Calculated properties

r2SCAN gives Sc6P5 [C2/m] a formation energy of -1.55 eV/atom.
r2SCAN predicts that NaCuPdF6 [P42nm] has a formation energy of -1.95 eV/atom.